Computed values

HfTi2Se6 in P-31c
functional: rev-vdW-DF2
density of states within about 0.4 eV of the Fermi energy: 0.353 states/eV per atom

RhVNb2 in P42/mmc, No. 131
functional: vdW-DF2
density of states within about 0.4 eV of the Fermi energy: 1.100 states/eV per atom

L11 CuPt, Mg incorporated on the Cu sublattice (Mg_{Cu}), site fraction 1/16
functional: HSE
density of states within about 0.4 eV of the Fermi energy: 0.354 states/eV per atom

Ga3RhY2, (10-10) slab, thickness t ≈ 14 Å (ordered-cell indices)
functional: GGA-PBEsol
workfunction: 3.11 eV